First-principles data

formula & space group & system & experiment & functional & result \\
\hline
Ni$_2$BaSi$_2$ & C2/m, monoclinic & - & - & HSE & average DOS within approximately ±0.2 eV of the Fermi level 0.281 states/eV per atom \\
CrVMoTaC$_2$ & P4mm, tetragonal & - & - & HSEsol & average DOS within approximately ±0.2 eV of the Fermi level 0.404 states/eV per atom; Hill shear modulus 194.1 GPa; VRH Young's modulus 481.8 GPa; elastic tensor component C$_{11}$ 560.4 GPa; elastic tensor component C$_{12}$ 241.1 GPa; elastic tensor component C$_{13}$ 153.2 GPa \\
Ti2NiAu & P4mm & -2.4% biaxial strain in the (100) plane & - & LDA & average DOS within approximately ±0.2 eV of the Fermi level 0.746 states/eV per atom; ⟨v$_F$⟩ 2.978 10⁵ m/s; energy relative to the unstrained structure 10.09 meV atom⁻¹; average of the two in-plane principal stresses (tension taken as positive) -4.508 GPa \\
IrNiCu4 & P4/mmm & - & - & r2SCAN+rVV10 & average DOS within approximately ±0.2 eV of the Fermi level 0.746 states/eV per atom \\
trimanganese silicide (Mn$_3$Si) & Pm$\bar{3}$n, cubic & - & Mn3Si (D0_3, Fm-3m): ordered moment = 0.19 μB (for Mn, 4.2 K, B/D sites) & PBEsol+SOC & average DOS within approximately ±0.2 eV of the Fermi level 1.401 states/eV per atom; largest local spin magnetic moment μ$_{spin}$ 0.545 Bohr magnetons; maximum absolute local orbital moment 0.010 Bohr magnetons \\
Pb$_2$BeS$_3$ & Immm, orthorhombic & - & - & r²SCAN & average DOS within approximately ±0.2 eV of the Fermi level 0.077 states/eV per atom \\
NiRaBr$_6$ & R$\bar{3}$m, rhombohedral & - & - & SCAN & average DOS within approximately ±0.2 eV of the Fermi level 0.333 states/eV per atom \\
GaSc$_2$ & I4/mmm, tetragonal & - & - & r²SCAN & average DOS within approximately ±0.2 eV of the Fermi level 0.917 states/eV per atom; ⟨v$_F$⟩ 2.619 10⁵ m/s; orientationally averaged unscreened plasma frequency 3.442 eV; basal-plane Drude plasma energy ħω_p 3.804 eV; ω$_p$ ∥ c 2.571 eV; directionally averaged resistivity–mean free path product 15.14 10⁻¹⁶ Ω m² \\
Mg2Sc6O & Fm-3m & - & - & LAK & average DOS within approximately ±0.2 eV of the Fermi level 0.901 states/eV per atom \\
Au2InSn & I-4m2 & - & - & HSE & average DOS within approximately ±0.2 eV of the Fermi level 0.310 states/eV per atom; ⟨v$_F$⟩ 11.65 10⁵ m/s \\
SRO (SrRuO$_3$) & I4/mcm, tetragonal & -1% uniaxial deformation along [001] & unstrained SrRuO3 (perovskite, Pnma): ordered moment = 1.4 μB (for Ru, neutron diffraction) & HSE & average DOS within approximately ±0.2 eV of the Fermi level 0.189 states/eV per atom; electron spin polarization in an energy window around E$_F$ -100 %; largest local spin magnetic moment μ$_{spin}$ 1.254 Bohr magnetons; energy relative to the unstrained structure 1.354 meV atom⁻¹; stress along the uniaxial loading direction (positive for tension) -2.550 GPa \\
AuMg$_2$N & R3m, rhombohedral & - & - & LDA & average DOS within approximately ±0.2 eV of the Fermi level 0.144 states/eV per atom \\
InScB2Sb4 & I-42m & - & - & revTPSS & average DOS within approximately ±0.2 eV of the Fermi level 0.274 states/eV per atom \\
BiPb$_2$Cd$_2$As$_3$ & C2, monoclinic & - & - & MN15-L & average DOS within approximately ±0.2 eV of the Fermi level 0.073 states/eV per atom \\
BiRu$_2$Mn & Fm$\bar{3}$m, cubic & - & - & optB86b-vdW+SOC & average DOS within approximately ±0.2 eV of the Fermi level 0.756 states/eV per atom; largest local spin magnetic moment μ$_{spin}$ 3.500 Bohr magnetons; maximum absolute local orbital moment 0.045 Bohr magnetons \\
Sc$_2$YS$_3$ & P$\bar{3}$m1, trigonal & - & - & PBEsol+SOC & average DOS within approximately ±0.2 eV of the Fermi level 0.464 states/eV per atom \\